First-principles data

compound & space group & system & method & remark & result \\
\hline
Sc6PtP2Se3 & P-1 & neutral Pt-on-P antisite, 36-atom cell & r2SCAN+D3(BJ) & - & electronic DOS in a window of about ±0.4 eV centered on the Fermi energy 0.484 states/eV per atom \\
spinel MnO2 & - & Fe_{Mn}, 1/8 substitution & DFT-PBEsol & not the ground state & M_tot per cell 23 μ_B; highest spin magnetic moment among all atomic sites 2.582 μ_B \\
Ti2MoGe6 & C222 & (001) surface, 13.4 Å film & DFT (LDA) & - & computed bandgap energy 0.0 eV \\
GeSbF5 & P1, No. 1 & - & r2SCAN+rVV10 & doubtful: two programs disagree under rev-vdW-DF2 & lattice parameter along the a axis 5.579 Å \\
zirconium aluminum silicide (Zr2AlSi2) & Immm, No. 71 & (100) facet, d_slab = 5.8 Å & BEEF-vdW & - & computed bandgap energy 0.0 eV \\
magnesium beryllium sulfide (MgBe2S3) & Cc, No. 9 & (010) facet, d_slab = 16.4 Å & DFT-PBEsol & - & specific surface energy 0.7 J/m^2 \\
1T-PtSe2 & P-3m1 & Y substituting for Pt, 1 in 9 & HSE06+D3(BJ) & doubtful: it includes the strain energy of another functional's geometry & ΔE_sub -1.9 eV \\
ZrCuGa intermetallic & P-6m2, No. 187 & neutral V_{Zr} (site 1 of 2), 36-atom supercell, referenced to the pure elements & DFT-PBEsol & - & ΔEf 3.8 eV \\
lanthanum indium oxide (LaInO) & P4/nmm, No. 129 & (100) facet, d_slab = 8.1 Å & r2SCAN+D4 & doubtful & electronic DOS in a window of about ±0.2 eV centered on the Fermi energy 0.591 states/eV per atom \\
calcium aluminum oxide (CaAl2O4) & P21/m, No. 11 & Re_{Al} (site 1 of 2), 1/8 substitution & r2SCAN+rVV10 & - & M_tot per cell 2 μ_B \\
CaLa5 intermetallic & P4/mmm, No. 123 & Zr_{Ca}, 1/4 substitution & optB88-vdW & - & electronic DOS in a window of about ±0.4 eV centered on the Fermi energy 1.593 states/eV per atom \\
sodium copper zirconium telluride (NaCuZrTe3) & Pnma, No. 62 & Se_{Te} (next to 2 Na and 3 Zr), 1/24 substitution & DFT (r2SCAN) & - & lattice parameter along the a axis 14.63 Å; cell length b 4.095 Å; length of lattice vector c 11.02 Å; average distance from the dopant site to its 5 nearest neighbors 2.954 Å; volumetric strain based on volume per atom -1.056 % \\
AlOCl & - & neutral V_{O} in a sheet, 24-atom supercell, referenced to the pure elements & DFT (LDA) & doubtful: it includes the strain energy of another functional's geometry & ΔEf 6.9 eV \\
niobium vanadium carbide (Nb2V2C3) & C2/m, No. 12 & - & hybrid DFT (HSE06) & - & electronic DOS in a window of about ±0.4 eV centered on the Fermi energy 0.368 states/eV per atom \\
niobium oxide (Nb2O5) & P-1, No. 2 & Ru_{Nb}, 1/8 substitution & SOGGA11 & doubtful: it includes the strain energy of another functional's geometry & ΔE_sub 7.5 eV \\
cesium mercury tin telluride (Cs2HgSnTe4) & I-42m, No. 121 & (100) facet, d_slab = 4.5 Å & HISS & - & electron affinity 3.2 eV \\
AuSb2F12 & P-1, No. 2 & neutral H_{i}, 30-atom supercell, referenced to the pure elements & rVV10 & - & ΔEf -1.4 eV \\
imiterite (Ag2HgS2) & P21/c, No. 14 & (010) facet, d_slab = 11.8 Å & HSEsol & - & electron affinity 4.4 eV \\
In3GaTeSe3 & R3m, No. 160 & Sn_{Ga}, 1/4 substitution & HSEsol & doubtful & M_tot per cell 0.250 μ_B; highest spin magnetic moment among all atomic sites 0.048 μ_B \\
Sc3CoAl3Sn2 & P31m & - & hybrid DFT (HSE06) & - & electronic DOS in a window of about ±0.4 eV centered on the Fermi energy 0.299 states/eV per atom \\
Sc4AgCu2Al intermetallic & R-3m, No. 166 & neutral Cu_{Ag}, calculated in a cell of 32 atoms & DFT-PBEsol & - & electronic DOS in a window of about ±0.4 eV centered on the Fermi energy 0.838 states/eV per atom \\
Ta5W intermetallic & P4/mmm, No. 123 & (110) facet, d_slab = 9.2 Å & HISS & - & computed bandgap energy 0.0 eV \\
matlockite-type BaFI & P4/nmm & neutral F interstitial, 24-atom cell & DFT (r2SCAN) & - & max. displacement of host atoms 0.429 Å \\
YbZnSn intermetallic & - & (11-20)-cut slab, approx. thickness 9 Å, Pb instead of the outermost Sn & BEEF-vdW & - & electronic DOS in a window of about ±0.2 eV centered on the Fermi energy 0.403 states/eV per atom \\